Simulation summary

With r²SCAN, we obtain for tetragonal Pt5InGa intermetallic [P4/mmm] an interband part of Im ε(ω) at a photon energy of 0.5 eV of 62, an interband part of Im ε(ω) at a photon energy of 0.75 eV of 35, an interband part of Im ε(ω) at a photon energy of 1 eV of 26, an interband part of Im ε(ω) at a photon energy of 1.25 eV of 33, an interband part of Im ε(ω) at a photon energy of 1.5 eV of 33 and an interband part of Im ε(ω) at a photon energy of 2 eV of 22.

Calculations on cubic LaMgCuAg intermetallic [F-43m] with r²SCAN yield an interband part of Im ε(ω) at a photon energy of 3 eV of 9.2 and an interband part of Im ε(ω) at a photon energy of 5 eV of 6.6.

With r²SCAN, we obtain for Ru3Ir [Pmmn] an interband part of Im ε(ω) at a photon energy of 0.5 eV of 43, an interband part of Im ε(ω) at a photon energy of 0.75 eV of 42, an interband part of Im ε(ω) at a photon energy of 1 eV of 39, an interband part of Im ε(ω) at a photon energy of 1.25 eV of 34, an interband part of Im ε(ω) at a photon energy of 1.5 eV of 40 and an interband part of Im ε(ω) at a photon energy of 2 eV of 49.

With r²SCAN, we obtain for tetragonal ScAgAl2 intermetallic [P4/mmm] an interband part of Im ε(ω) at a photon energy of 0.5 eV of 29, an interband part of Im ε(ω) at a photon energy of 0.75 eV of 43, an interband part of Im ε(ω) at a photon energy of 1 eV of 31, an interband part of Im ε(ω) at a photon energy of 1.25 eV of 20, an interband part of Im ε(ω) at a photon energy of 1.5 eV of 17 and an interband part of Im ε(ω) at a photon energy of 2 eV of 18.

With r²SCAN, we obtain for YNiIrGe2 [P4/nmm] an interband part of Im ε(ω) at a photon energy of 0.5 eV of 68, an interband part of Im ε(ω) at a photon energy of 0.75 eV of 39, an interband part of Im ε(ω) at a photon energy of 1 eV of 23, an interband part of Im ε(ω) at a photon energy of 1.25 eV of 17, an interband part of Im ε(ω) at a photon energy of 1.5 eV of 15 and an interband part of Im ε(ω) at a photon energy of 2 eV of 18.

With r²SCAN+rVV10, we obtain for YTe [P-6m2] an interband part of Im ε(ω) at a photon energy of 3 eV of 7.5 and an interband part of Im ε(ω) at a photon energy of 5 eV of 13.

With r²SCAN, we obtain for tetragonal AcMg2In2 intermetallic [I4/mmm] an interband part of Im ε(ω) at a photon energy of 0.5 eV of 36, an interband part of Im ε(ω) at a photon energy of 0.75 eV of 43, an interband part of Im ε(ω) at a photon energy of 1 eV of 34, an interband part of Im ε(ω) at a photon energy of 1.25 eV of 34, an interband part of Im ε(ω) at a photon energy of 1.5 eV of 24 and an interband part of Im ε(ω) at a photon energy of 2 eV of 20.

With r²SCAN, we obtain for MoCr2Rh5 [I4/mmm] an interband part of Im ε(ω) at a photon energy of 3 eV of 20 and an interband part of Im ε(ω) at a photon energy of 5 eV of 7.3.

With r²SCAN, we obtain for Mg3Rh5P2 [P4/mbm] an interband part of Im ε(ω) at a photon energy of 0.5 eV of 49, an interband part of Im ε(ω) at a photon energy of 0.75 eV of 34, an interband part of Im ε(ω) at a photon energy of 1 eV of 34, an interband part of Im ε(ω) at a photon energy of 1.25 eV of 27, an interband part of Im ε(ω) at a photon energy of 1.5 eV of 21 and an interband part of Im ε(ω) at a photon energy of 2 eV of 14.

With r²SCAN, we obtain for Pt2CuAl [P4/mmm] an interband part of Im ε(ω) at a photon energy of 3 eV of 13 and an interband part of Im ε(ω) at a photon energy of 5 eV of 5.7.

Calculations on orthorhombic CaPtGaSn intermetallic [Cmc21] with r²SCAN yield an interband part of Im ε(ω) at a photon energy of 0.5 eV of 37, an interband part of Im ε(ω) at a photon energy of 0.75 eV of 34, an interband part of Im ε(ω) at a photon energy of 1 eV of 27, an interband part of Im ε(ω) at a photon energy of 1.25 eV of 23, an interband part of Im ε(ω) at a photon energy of 1.5 eV of 20 and an interband part of Im ε(ω) at a photon energy of 2 eV of 15.

With r²SCAN, we obtain for tetragonal Pd5PbP (palladium lead phosphide) [P4/mmm] an interband part of Im ε(ω) at a photon energy of 3 eV of 12 and an interband part of Im ε(ω) at a photon energy of 5 eV of 6.5.

With r²SCAN, we obtain for cubic ScCuZn2 intermetallic [Fm-3m] an interband part of Im ε(ω) at a photon energy of 0.5 eV of 18, an interband part of Im ε(ω) at a photon energy of 0.75 eV of 15, an interband part of Im ε(ω) at a photon energy of 1 eV of 21, an interband part of Im ε(ω) at a photon energy of 1.25 eV of 27, an interband part of Im ε(ω) at a photon energy of 1.5 eV of 23 and an interband part of Im ε(ω) at a photon energy of 2 eV of 14.

Calculations on tetragonal Ni3P with r²SCAN yield an interband part of Im ε(ω) at a photon energy of 0.5 eV of 78, an interband part of Im ε(ω) at a photon energy of 0.75 eV of 50, an interband part of Im ε(ω) at a photon energy of 1 eV of 36, an interband part of Im ε(ω) at a photon energy of 1.25 eV of 27, an interband part of Im ε(ω) at a photon energy of 1.5 eV of 26 and an interband part of Im ε(ω) at a photon energy of 2 eV of 19.

With r²SCAN, we obtain for tetragonal BaCu6Si2 (barium copper silicide) [P4/mmm] an interband part of Im ε(ω) at a photon energy of 0.5 eV of 61, an interband part of Im ε(ω) at a photon energy of 0.75 eV of 37, an interband part of Im ε(ω) at a photon energy of 1 eV of 26, an interband part of Im ε(ω) at a photon energy of 1.25 eV of 21, an interband part of Im ε(ω) at a photon energy of 1.5 eV of 20 and an interband part of Im ε(ω) at a photon energy of 2 eV of 13.

Calculations on tetragonal PuTe2 (plutonium telluride) [P4/nmm] with r²SCAN+rVV10 yield an interband part of Im ε(ω) at a photon energy of 3 eV of 6.7 and an interband part of Im ε(ω) at a photon energy of 5 eV of 11.

With r²SCAN, we obtain for PdPt2Zn3 [P4/mmm] an interband part of Im ε(ω) at a photon energy of 3 eV of 9.6 and an interband part of Im ε(ω) at a photon energy of 5 eV of 6.7.

Calculations on monoclinic Rh2AuZn8 intermetallic [C2/m] with r²SCAN yield an interband part of Im ε(ω) at a photon energy of 3 eV of 13 and an interband part of Im ε(ω) at a photon energy of 5 eV of 8.2.

With r²SCAN, we obtain for tetragonal Co5Zn2AlB2 (cobalt zinc aluminum boride) [P4/mbm] an interband part of Im ε(ω) at a photon energy of 0.5 eV of 60, an interband part of Im ε(ω) at a photon energy of 0.75 eV of 33, an interband part of Im ε(ω) at a photon energy of 1 eV of 24, an interband part of Im ε(ω) at a photon energy of 1.25 eV of 22, an interband part of Im ε(ω) at a photon energy of 1.5 eV of 23 and an interband part of Im ε(ω) at a photon energy of 2 eV of 16.

With r²SCAN+rVV10, we obtain for MgSn4Te5 [R-3m] an interband part of Im ε(ω) at a photon energy of 3 eV of 20 and an interband part of Im ε(ω) at a photon energy of 5 eV of 3.2.

With r²SCAN, we obtain for cubic ScHfPtCu intermetallic [F-43m] an interband part of Im ε(ω) at a photon energy of 0.5 eV of 113, an interband part of Im ε(ω) at a photon energy of 0.75 eV of 50, an interband part of Im ε(ω) at a photon energy of 1 eV of 35, an interband part of Im ε(ω) at a photon energy of 1.25 eV of 16, an interband part of Im ε(ω) at a photon energy of 1.5 eV of 11 and an interband part of Im ε(ω) at a photon energy of 2 eV of 6.4.

Calculations on tetragonal Nb5GaAs2 (niobium gallium arsenide) [I4/mcm] with r²SCAN yield an interband part of Im ε(ω) at a photon energy of 3 eV of 17 and an interband part of Im ε(ω) at a photon energy of 5 eV of 11.

Calculations on Ca2YPt7P3 [I-4m2] with r²SCAN yield an interband part of Im ε(ω) at a photon energy of 3 eV of 13 and an interband part of Im ε(ω) at a photon energy of 5 eV of 7.6.

Calculations on rhombohedral Mg7In6 intermetallic [R-3m] with r²SCAN yield an interband part of Im ε(ω) at a photon energy of 3 eV of 4.1 and an interband part of Im ε(ω) at a photon energy of 5 eV of 0.95.

With r²SCAN, we obtain for rhombohedral Pd6BiSe (palladium bismuth selenide) [R-3m] an interband part of Im ε(ω) at a photon energy of 0.5 eV of 77, an interband part of Im ε(ω) at a photon energy of 0.75 eV of 48, an interband part of Im ε(ω) at a photon energy of 1 eV of 40, an interband part of Im ε(ω) at a photon energy of 1.25 eV of 25, an interband part of Im ε(ω) at a photon energy of 1.5 eV of 20 and an interband part of Im ε(ω) at a photon energy of 2 eV of 20.

Calculations on tetragonal LaRh2GaP (lanthanum rhodium gallium phosphide) [P4/nmm] with r²SCAN yield an interband part of Im ε(ω) at a photon energy of 3 eV of 14 and an interband part of Im ε(ω) at a photon energy of 5 eV of 8.4.

Calculations on monoclinic Y3Rh7Ge4 (yttrium rhodium germanide) [C2/m] with r²SCAN yield an interband part of Im ε(ω) at a photon energy of 0.5 eV of 84, an interband part of Im ε(ω) at a photon energy of 0.75 eV of 52, an interband part of Im ε(ω) at a photon energy of 1 eV of 36, an interband part of Im ε(ω) at a photon energy of 1.25 eV of 32, an interband part of Im ε(ω) at a photon energy of 1.5 eV of 29 and an interband part of Im ε(ω) at a photon energy of 2 eV of 23.

Calculations on orthorhombic Ni2BiAs (nickel bismuth arsenide) [Pbcm] with r²SCAN yield an interband part of Im ε(ω) at a photon energy of 3 eV of 15 and an interband part of Im ε(ω) at a photon energy of 5 eV of 7.6.

Calculations on orthorhombic WMoNi4 intermetallic [Pmmm] with r²SCAN yield an interband part of Im ε(ω) at a photon energy of 3 eV of 28 and an interband part of Im ε(ω) at a photon energy of 5 eV of 11.

With r²SCAN, we obtain for tetragonal Ba2PdAu intermetallic [P4/mmm] an interband part of Im ε(ω) at a photon energy of 0.5 eV of 28, an interband part of Im ε(ω) at a photon energy of 0.75 eV of 10, an interband part of Im ε(ω) at a photon energy of 1 eV of 3.1, an interband part of Im ε(ω) at a photon energy of 1.25 eV of 4.0, an interband part of Im ε(ω) at a photon energy of 1.5 eV of 8.5 and an interband part of Im ε(ω) at a photon energy of 2 eV of 15.

Calculations on La5PtAg4 [P4/mmm] with r²SCAN yield an interband part of Im ε(ω) at a photon energy of 3 eV of 7.5 and an interband part of Im ε(ω) at a photon energy of 5 eV of 6.3.

Calculations on Heusler AlNi2Sc with r²SCAN yield an interband part of Im ε(ω) at a photon energy of 3 eV of 12 and an interband part of Im ε(ω) at a photon energy of 5 eV of 12.